First-principles data

## NbNiSi [#62], element: Ni, temperature: 1400, vacancies: 2
PET-MAD corrected by r²SCAN+rVV10, by classical dynamics results
remark: an upper limit
log₁₀ of the nickel self-diffusion coefficient (or its upper limit) from molecular dynamics with a DFT-corrected interatomic potential at 1400 K with 2% of Ni sites vacant: -8.44 cm²/s